Crystal	Symmetry	Method	Remark	Ru5Ir6Co–Ru5Ni6Co mixing energy (Immm endmembers as reference) [meV/atom]
CoIr3Ni3Ru5	No. 44	vdW-DF2	doubtful: it includes the strain energy of another functional's geometry	3.187